dihafnium silicide (Hf<sub>2</sub>Si) (I4/mcm), Si-rich by 0.2 at.%; PBEsol + dilute-defect thermodynamics (remark: the same calculation in r2SCAN missed its lab check on diffusion in compounds); effective activation energy at 300 °C of diffusion by the Hf vacancy, formation plus migration (in the basal plane): 4.97 eV